Simulation summary

Task: estimate the r²SCAN result for trigonal AlGa2In3P6 (space group P3m1).
Answer: a 4.018 angstrom and unit cell dimension c 19.74 angstrom

Q: What does PBE give for carbon incorporated on the nitrogen sublattice (C_N) (next to 2 Sc and 4 Y) in monoclinic AlY3Sc2N6 (space group P2/m) (substituted fraction x = 1/12)?
A: The a is 5.731 angstrom, the length of lattice vector b is 3.306 angstrom, the unit cell dimension c is 8.107 angstrom, the average distance from the dopant site to its 6 nearest neighbors is 2.390 angstrom and the relative change in volume per atom is 0.883 %.

Task: estimate the PBE result for aluminum incorporated on the germanium sublattice (Al_Ge) in hexagonal Ge3Si3N8 (space group P-6) (substituted fraction x = 1/6).
Answer: a 7.931 angstrom, unit cell dimension c 3.022 angstrom, average distance from the dopant site to its 4 nearest neighbors 1.858 angstrom and relative change in volume per atom 0.253 %

Task: estimate the PBEsol result for Al substituting for Ge in Li2TiGeO5 (space group P4/nmm) (1 in 4).
Answer: a 6.596 angstrom, unit cell dimension c 4.450 angstrom, average distance from the dopant site to its 4 nearest neighbors 1.764 angstrom and relative change in volume per atom 0.320 %

Q: What does PBE give for ilmenite-type TiNiO3?
A: The a is 5.066 angstrom, the unit cell dimension c is 13.82 angstrom, the crystallographic density D_x is 5.013 g/cm^3, the mean nearest-neighbor separation is 1.918 angstrom and the minimum atomic pair distance r_min is 1.884 angstrom.
In experiments on TiNiO3 (R-3), a = 5.044, c = 13.819 Å (ilmenite) and the density is 5.08 g/cm³.

Task: estimate the PBEsol result for trigonal GaIn2P2Sb (space group P3m1).
Answer: a 4.205 angstrom and unit cell dimension c 20.71 angstrom

Task: estimate the PBEsol result for Cu substituting for Co (next to 3 Co, 4 Fe and 5 Ni) in Fe3Co4Ni5 (space group Pm) (1 in 8).
Answer: a 4.913 angstrom, length of lattice vector b 3.521 angstrom, unit cell dimension c 7.746 angstrom, average distance from the dopant site to its 12 nearest neighbors 2.478 angstrom and relative change in volume per atom 0.410 %

Task: estimate the PBE result for gallium incorporated on the germanium sublattice (Ga_Ge) (site 2 of 3) in monoclinic GeO2 (space group C2) (substituted fraction x = 1/8).
Answer: a 8.010 angstrom, length of lattice vector b 13.00 angstrom, unit cell dimension c 5.242 angstrom, average distance from the dopant site to its 4 nearest neighbors 1.838 angstrom and relative change in volume per atom 2.747 %

Task: estimate the PBEsol result for aluminum incorporated on the germanium sublattice (Al_Ge) in orthorhombic Ba2Ge (space group Pnma) (substituted fraction x = 1/8).
Answer: a 8.368 angstrom, length of lattice vector b 5.334 angstrom, unit cell dimension c 10.13 angstrom, average distance from the dopant site to its 9 nearest neighbors 3.590 angstrom and relative change in volume per atom 0.858 %

Q: What does PBEsol give for a sheet of InS?
A: The a is 3.832 angstrom and the geometric thickness (center to center of the outermost atoms) is 5.155 angstrom.

Q: What does PBEsol give for LaPd2Ge2 (space group I4/mmm)?
A: The a is 4.339 angstrom, the unit cell dimension c is 10.09 angstrom, the crystallographic density D_x is 8.694 g/cm^3, the mean nearest-neighbor separation is 2.669 angstrom and the minimum atomic pair distance r_min is 2.503 angstrom.
Experimentally, LaPd2Ge2 (I4/mmm) has a = 4.338, c = 10.063 Å (CeAl2Ga2 type).

Task: estimate the PBEsol result for tetragonal VHfO4 (space group P-42_1m).
Answer: a 4.664 angstrom, unit cell dimension c 6.069 angstrom, crystallographic density D_x 7.381 g/cm^3, mean nearest-neighbor separation 1.934 angstrom and minimum atomic pair distance r_min 1.887 angstrom

Task: estimate the PBE result for zinc-blende InN.
Answer: a 5.052 angstrom, crystallographic density D_x 6.637 g/cm^3, mean nearest-neighbor separation 2.187 angstrom and minimum atomic pair distance r_min 2.187 angstrom
In the lab, InN (F-43m) shows a = 4.98 Å (cubic, 300 K) and a density of 6.97 g/cm³ (cubic, X-ray).

Q: What does r²SCAN give for selenium incorporated on the arsenic sublattice (Se_As) (site 1 of 4) in monoclinic Ga5PAs4 (space group Cm) (substituted fraction x = 1/20)?
A: The a is 13.22 angstrom, the length of lattice vector b is 3.995 angstrom, the unit cell dimension c is 9.764 angstrom, the average distance from the dopant site to its 4 nearest neighbors is 2.558 angstrom and the relative change in volume per atom is 1.118 %.

Q: What does PBEsol give for monoclinic TiHf2N3 (space group C2/m)?
A: The a is 5.411 angstrom, the length of lattice vector b is 9.361 angstrom and the unit cell dimension c is 3.130 angstrom.

Task: estimate the PBE+D3(BJ) result for P substituting for Se in 1T-HfSe2 (space group P-3m1) (5.56% P).
Answer: a 3.705 angstrom, unit cell dimension c 5.992 angstrom, average distance from the dopant site to its 3 nearest neighbors 2.537 angstrom and relative change in volume per atom -1.788 %

Q: What does PBEsol give for Heusler Fe2MnSi?
A: The a is 5.521 angstrom.
Measurements on it find a = 5.663 Å (L21, 298 K).

Task: estimate the PBE result for P substituting for Sn in SrGaSnH (space group P3m1) (1 in 9).
Answer: a 4.474 angstrom, unit cell dimension c 5.120 angstrom, average distance from the dopant site to its 3 nearest neighbors 2.507 angstrom and relative change in volume per atom -1.644 %

Q: What does PBEsol give for C substituting for N in Cu2NF (space group P-4m2) (1 in 8)?
A: The a is 2.859 angstrom, the unit cell dimension c is 5.586 angstrom, the average distance from the dopant site to its 4 nearest neighbors is 1.874 angstrom and the relative change in volume per atom is -0.336 %.

Q: What does LDA give for RuIr5 (space group C2/m)?
A: The a is 4.652 angstrom, the length of lattice vector b is 8.062 angstrom, the unit cell dimension c is 4.651 angstrom, the crystallographic density D_x is 21.45 g/cm^3, the mean nearest-neighbor separation is 2.675 angstrom and the cell angle beta (conventional cell) is 109.5 degrees.

Task: estimate the PBE result for niobium incorporated on the hafnium sublattice (Nb_Hf) in monoclinic HfO2 (12.5% Nb doping).
Answer: a 5.132 angstrom, length of lattice vector b 5.176 angstrom, unit cell dimension c 5.331 angstrom, average distance from the dopant site to its 7 nearest neighbors 2.138 angstrom and relative change in volume per atom -0.440 %

Q: What does PBEsol give for rhombohedral Ge3Si11 (space group R3m)?
A: The a is 3.882 angstrom and the unit cell dimension c is 66.52 angstrom.

Task: estimate the PBE result for Al substituting for Sn in SnSiGe2 (space group R3m) (under +3% of biaxial strain in the (0001) plane ({111} on the underlying cubic axes), 1 in 7).
Answer: a 4.298 angstrom, unit cell dimension c 20.19 angstrom, average distance from the dopant site to its 4 nearest neighbors 2.522 angstrom and relative change in volume per atom -0.623 %

Task: estimate the r²SCAN result for tungsten incorporated on the vanadium sublattice (W_V) in monoclinic V2Nb4C3 (space group C2/m) (25% W doping).
Answer: a 15.92 angstrom, length of lattice vector b 3.068 angstrom, unit cell dimension c 4.864 angstrom, average distance from the dopant site to its 3 nearest neighbors 2.119 angstrom and relative change in volume per atom 0.706 %

Task: estimate the PBEsol result for trigonal CSi3 (space group P3m1).
Answer: a 3.373 angstrom and unit cell dimension c 5.905 angstrom

Q: What does r2SCAN+D3(BJ) give for tin incorporated on the bismuth sublattice (Sn_Bi) (site 3 of 3) in rhombohedral Bi3SbTe6 (space group R3m) (16.7% Sn doping)?
A: The a is 4.335 angstrom, the unit cell dimension c is 62.42 angstrom, the average distance from the dopant site to its 6 nearest neighbors is 3.095 angstrom and the relative change in volume per atom is -1.578 %.

Q: What does PBE+D3(BJ) give for monoclinic MoWS3Se (space group Pm)?
A: The a is 5.515 angstrom, the length of lattice vector b is 3.188 angstrom, the unit cell dimension c is 6.375 angstrom, the crystallographic density D_x is 7.036 g/cm^3, the mean nearest-neighbor separation is 2.422 angstrom and the cell angle beta (conventional cell) is 106.7 degrees.

Q: What does PBEsol give for Fe2P-type Pt2Ge?
A: The a is 6.764 angstrom, the unit cell dimension c is 3.456 angstrom, the crystallographic density D_x is 16.84 g/cm^3, the mean nearest-neighbor separation is 2.486 angstrom and the minimum atomic pair distance r_min is 2.435 angstrom.
Experiment gives it a = 6.68, c = 3.53 Å (Fe2P type).

Task: estimate the PBEsol result for sodium incorporated on the lithium sublattice (Na_Li) in tetragonal Zn3CdPt3Li (space group P-4m2) (substituted fraction x = 1/4).
Answer: a 3.799 angstrom, unit cell dimension c 8.154 angstrom, average distance from the dopant site to its 12 nearest neighbors 2.762 angstrom and relative change in volume per atom 1.205 %

Task: estimate the PBE result for germanium incorporated on the aluminum sublattice (Ge_Al) in orthorhombic AlGaN2 (space group C222) (biaxial ε_∥ = -0.5% in (110) ({100} in cubic indices), 1/8 substitution).
Answer: a 4.458 angstrom, length of lattice vector b 4.545 angstrom, unit cell dimension c 4.440 angstrom, average distance from the dopant site to its 4 nearest neighbors 1.915 angstrom and relative change in volume per atom 0.950 %

Q: What does PBEsol give for hafnium incorporated on the tantalum sublattice (Hf_Ta) in orthorhombic Ta2O5 (space group Pbam) (substituted fraction x = 1/8)?
A: The a is 5.913 angstrom, the length of lattice vector b is 12.05 angstrom, the unit cell dimension c is 3.667 angstrom, the average distance from the dopant site to its 5 nearest neighbors is 2.003 angstrom and the relative change in volume per atom is 7.231 %.

Q: What does PBEsol give for molybdenum incorporated on the tungsten sublattice (Mo_W) in C11b WSi2 (biaxial ε_∥ = -0.5% on (001), doping level 1/9)?
A: The a is 3.188 angstrom, the unit cell dimension c is 7.832 angstrom, the average distance from the dopant site to its 10 nearest neighbors is 2.602 angstrom and the relative change in volume per atom is -0.006 %.